PBEsol ΔSCF on r²SCAN+rVV10 geometries run on amorphous SiO2 with 4.1 OH per nm², surface O atom (bonded to Si, and to Si of the adsorbate; 0.4 Å below the adsorbate-free surface's top heavy atom) beside the adsorbed product of the step O-H* + SiMe3(NEt2) → O-SiMe2(NEt2)* + CH4, coverage 0.69 per nm² (remark: its lab check passed, but had no case like this; one small patch, and a learned potential made the glass; the surface is metastable, as it has a lower form; the product may have lower forms) finished: EB(O 1s) (adsorbate-free surface E_vac = 0, calibrated to one experimental line) = 537.72 eV, O 1s core-level shift with respect to the substrate line = -0.44 eV
ωB97X-D3(BJ) run on gaseous Al(C5Me5)Me⁻, singlet, rearranged, anion of: methyl(pentamethylcyclopentadienyl)aluminium finished: Al-C distance (min.) = 2.060 Å
r²SCAN+rVV10 run on TiN(100) (clean surface), reaction MoO2Cl2 → MoO2Cl* + Cl* at a full inhibitor layer of 1,3-dimethylimidazol-2-ylidene (bound by IMe → C5H7N2* + ½ H2; 3.4 per nm²), less one molecule per cell,, lateral cell area: 1.78 nm² finished: reacting Mo-Cl distance at the transition state = 3.54 Å, reacting Mo-Ti distance at the transition state = 3.10 Å, reacting Cl-Ti distance at the transition state = 2.65 Å
r2SCAN meta-GGA run on CuAl2 [I4/mcm], free-standing 1.1 nm thick (100) film, 11 atomic layers, both faces Al-terminated and cut 1.09 Å above the next Al layer finished: separation of atomic planes 1 and 2 from the top after relaxation = 0.867 Å, separation of atomic planes 2 and 3 from the top after relaxation = 1.211 Å, separation of atomic planes 3 and 4 from the top after relaxation = 0.804 Å
r2SCAN meta-GGA run on amorphous mixed oxide of indium, gallium and zinc in the atomic proportions 2:2:1, O atom (bonded to 1 In and 2 Ga; 2.03 Å from the defect) at interstitial H (charge -1; as a hydroxyl; nearest metals Ga at 2.3 Å, In at 2.7 Å, Ga at 2.9 Å, In at 2.9 Å and Ga at 2.9 Å) (remark: not checked against measurements; a learned potential made the glass; metals trap two of the electrons, and in HSE06 such forms are almost never as stable as charge +1; without the cell's charged background, about 0.2 eV higher per unit of positive charge; with the core hole its sign may differ) finished: initial-state O 1s core-level binding energy shift relative to the O average in the defect-free film = -0.07 eV, defect-induced initial-state shift in the O 1s binding energy of the same atom = 0.14 eV
r²SCAN+rVV10 run on Mo(110), with half a layer of O in threefold hollows (2×1), O atom (bonded to C, and to 2 Mo of the surface) of intact adsorbed HCOOH, coverage 0.89 per nm² (remark: at best metastable, as a reacted form is lower) finished: d(O–C) = 1.25 Å, smallest r(O–Mo) to a substrate atom = 2.20 Å, length of the longest bond from oxygen to surface molybdenum = 2.36 Å, z coordinate relative to the highest non-hydrogen atom of the slab without adsorbate = 0.8 Å
rev-vdW-DF2 on r²SCAN+rVV10 geometries run on one magnesium atom on an unsupported 1T-SnS₂ monolayer with two sulfur vacancies, one on each side, at the closest possible distance (remark: the same calculation in r2SCAN+rVV10 missed its lab check; may not be converged) finished: transition-state energy relative to the isolated atom, for passage through the sheet = -1.03 eV, energy difference between the penetration transition state and an adatom on the pristine sheet, positive if the transition state is higher = 1.11 eV
PBEsol ΔSCF on HSE06 geometries run on SiO₂-covered Si(111), O atom (bonded to 2 Si at 1.60 to 1.75 Å with an angle of 116°; 2.3 Å from the defect's centre; 1.0 Å into the amorphous SiO2 from the interface) at interstitial H (charge -1; 0.6 Å into the amorphous SiO2 from the interface) in a stack (remark: atoms' shifts narrowly missed their lab check; one small model of the interface) finished: O 1s core-electron binding energy shift (ΔCEBE), zeroed at the interior average of the amorphous SiO₂ film without the defect = -2.30 eV, O 1s binding energy shift due to initial-state effects, relative to the line averaged over the interior of the amorphous SiO₂ before the defect is introduced = -1.02 eV, O 1s CLS, screening part (ref. mean line inside defect-free a-SiO₂) = -1.28 eV
LAK run on CaPd2Al3 [P6/mmm], r2SCAN structure finished: mean Fermi velocity vF = 6.52 ×10⁵ m/s
B2GP-PLYP-D3(BJ)//ωB97X-D3(BJ) run on gas-phase dissociation 1-C4F8 → C2F5 + C2F3, parent molecule: octafluoro-1-butene (remark: not checked against measurements) finished: dissociation energy at 0 K = 4.51 eV
r²SCAN ΔSCF run on non-crystalline In-Zn oxide of metal composition In:Zn = 1:1, O atom (neighbours Zn at 1.92 Å (which has 4 O), In at 2.15 Å (5 O), In at 2.39 Å (6 O), In at 2.41 Å (6 O)), quenched structure 4, no defects (remark: not checked against measurements; a learned potential made the glass) finished: oxygen 1s core-level binding energy minus its mean value in the film without defects = -0.37 eV
HSE06 ΔSCF run on a-SiO₂/a-InGaZnO₄ stack, In atom (bonded to 4 O at 2.00 to 2.12 Å; 1.9 Å into the amorphous InGaZnO4 from the interface) in a stack (remark: atoms' shifts narrowly missed their lab check; one small model of the interface) finished: indium 3d binding energy minus its average over the interior of the amorphous InGaZnO₄ layer = 0.52 eV
r²SCAN + T-matrix and Boltzmann transport run on zinc-blende GaAs [F-43m], Fe on Ga's site, neutral, 5 unpaired electrons, 1e20 defects/cm³ (remark: this method missed its lab check; leaves out scattering by the defect's spin or reorientation; the change in the bonds probably reaches beyond the atoms calculated) finished: lattice thermal conductivity at 300 K with defect scattering from the mass difference only = 41.7 W/m·K, LTC at 300 K with the defect modelled solely by changes in interatomic force constants = 35.9 W/m·K
(RPA+rSE)@PBEsol//r²SCAN+rVV10 run on AlN(0001), with NH2 on three in four of the top Al atoms and NH3 on the rest, after replacing 1.0 NH2 per nm² by Br, reaction NH2(surface) + HBr(g) → Br(surface) + NH3(g), 1.00 nm² cell (remark: not checked against measurements; the polar slab has an unscreened field) finished: average ΔE of reaction over the coverage range from zero to the present coverage = -0.94 eV
r²SCAN-D4//ωB97X-D3(BJ) run on gaseous IrF2Cl2⁻, triplet, anion of: dichlorodifluoroiridium (remark: the singlet is spin-contaminated, so the true gap is probably about twice this) finished: singlet–triplet electronic energy gap (ES − ET) = 0.34 eV
r2SCAN meta-GGA run on InGaZnO₄ in the amorphous state, O atom (bonded to 2 Ga and 1 Zn; 3.32 Å from the defect) at interstitial H (charge +1; as a hydroxyl; nearest metals Zn at 2.3 Å, In at 2.5 Å, Zn at 2.6 Å, Ga at 2.6 Å and Zn at 2.8 Å) (remark: such values missed their lab check; a learned potential made the glass) finished: ¹⁷O quadrupole coupling constant (C_Q) = 5.46 MHz, EFG asymmetry parameter η = 0.40
transition-state theory on optB88-vdW//r²SCAN+rVV10 run on clean tungsten (110) surface, reaction Mo(NtBu)2(NMe2)2 → Mo(NtBu)2(NMe2)* + NMe2* (Mo(NtBu)2(NMe2)2 = bis(tert-butylimido)bis(dimethylamido)molybdenum) at a full inhibitor layer of butanal (bound by butanal → C4H7O* + ½ H2; 4.0 per nm²), less one molecule per cell,, 1.48 nm² slab cell, gas phase at 10 Pa (remark: not checked against measurements; the inhibitors move aside, over an unknown barrier; with estimated vibrations) finished: Arrhenius activation energy for reaction from the adsorbed state (250 °C) = 1.78 eV, lg(k/s⁻¹) for the reaction starting from the adsorbed state, 250 °C = -7.9, log10 of the backward rate constant (s⁻¹) at 250 °C = 0.0, log10(forward TOF / s⁻¹) at 250 °C, without the back reaction = -12.3
DFT (PBEsol) run on β-Si3N4(0001) with 6.0 NH2 and 6.0 NH per nm², band of the antisymmetric Mo-Cl stretch of Cl bonded to Mo (mixed with the skeletal bend at Mo bonded to three Cl and two N; skeletal bend at Si bonded to four N; one mode per cell) at the reacting site after the step N-MoCl4* + NH3 → N-MoCl3(NH2)* + HCl (earlier: MoCl5 binds at N-H and loses Cl as HCl; one surface proton had also moved), 1.5 nm² cell (remark: not checked against measurements; the product may have lower forms; less sure, as it couples to atoms that were held) finished: infrared intensity I⊥ (per cell, field perpendicular to the surface plane) = 0.4 km/mol
r2SCAN meta-GGA run on monoclinic (P21/c) ZrO2 with C on 6.25% of the cation sites, stress-free, one quasi-random Zr30C2O64 cell finished: εr^S (static, mean) = 18.9, minimum principal static dielectric constant (clamped, constant strain) = 16.5, intermediate principal value of the clamped static dielectric tensor = 19.7, greatest principal value of the static relative permittivity tensor at zero strain change = 20.4
r2SCAN meta-GGA run on amorphous mixed oxide of indium, gallium and zinc in the atomic proportions 10:1:1, O atom (bonded to 4 In; 3.51 Å from the defect) at interstitial H (charge +1; as a hydroxyl; nearest metals Zn at 2.2 Å, In at 2.5 Å, In at 2.6 Å, In at 2.7 Å and In at 2.9 Å) (remark: not checked against measurements; a learned potential made the glass; without the cell's charged background, about 0.2 eV higher per unit of positive charge; with the core hole its sign may differ) finished: initial-state O 1s core-level binding energy shift relative to the O average in the defect-free film = 0.26 eV, defect-induced initial-state shift in the O 1s binding energy of the same atom = 0.04 eV
HSE06 hybrid DFT run on YAl₃N₄ [Cm], B atom occupying a N lattice site (B_N), ordered alloy, 2a site coordinated by 2 Al and 2 Y at an average distance of 1.99 Å (remark: an unsure finite-size correction; the host's gap may be too narrow) finished: (5+/4+) transition level above the valence band = 0.59 eV, (5+/4+) transition level below the conduction band = 3.15 eV
r2SCAN meta-GGA run on NbAs [I4₁md], free-standing 0.81 nm diameter [100] nanowire, longitudinal transport at 300 K, one 10-atom Nb₅As₅ unit per period (remark: not checked against measurements; very sensitive to the Fermi level) finished: ballistic conductance Gb = 2.28 G₀, area-specific ballistic conductance G_bal/A = 0.346 ×10¹⁵ S/m², (G_bal/A)/(G_bal/A)_bulk = 6.85, conductivity relative to bulk at the same constant relaxation time = 7.21
r²SCAN-D4//ωB97X-D3(BJ) run on gas-phase dissociative ionization e⁻ + 1-C4H8 → allyl⁺ + CH3 + 2 e⁻, parent molecule: 1-butene, allyl: allyl radical finished: thermodynamic energy threshold E_thr at 0 K = 11.04 eV
ωB97X-D3(BJ) (ωB97X-V for some structures) run on the gas-phase reaction Ru(cymene) + Si(OH)(NH2)3 → RuH(OSi(NH2)3)(cymene), second reactant: a molecular model of a silanol on nitride; surface modeled: silicon nitride; cymene: p-cymene (remark: another of the model's groups binds in the highest saddle, which may lie too low) finished: triplet-path activation entropy from the free reactants (298 K, 1 bar) = -206.1 J/(mol K), ΔE_ZPE (triplet TS minus separated reactants) = -3.8 kJ/mol